| compound | space group | system | method | remark | result |
|---|---|---|---|---|---|
| c-BN | - | O–vacancy complex (O_N–Va_B), defect charge 0, total spin 1, approximate point group C3v | PBEsol on HSE06 geometries | - | net unpaired spin on all boron atoms combined 0.04 electrons; net unpaired spin on all nitrogen atoms combined 1.96 electrons; net unpaired spin on all oxygen atoms combined 0.01 electrons |
| zircon-type HfSiO4 | - | B–H complex (B_Si–H_i), q = -1, S = 1/2, approximately C1 symmetry | HSE | this charge is never the stable one | net unpaired spin on all boron atoms combined 0.43 electrons; net unpaired spin on all hydrogen atoms combined 0.00 electrons; net unpaired spin on all hafnium atoms combined 0.08 electrons; net unpaired spin on all oxygen atoms combined 0.33 electrons; net unpaired spin on all silicon atoms combined 0.15 electrons |
| β-Si3N4 | P6_3/m | B–Si complex (B_Si–Si_N), defect charge +1, S = 1/2, N position (3 × Si, d_avg = 1.73 Å), ~C1 point symmetry | PBEsol on HSE06 geometries | - | net unpaired spin on all boron atoms combined 0.13 electrons; net unpaired spin on all nitrogen atoms combined 0.42 electrons; net unpaired spin on all silicon atoms combined 0.44 electrons |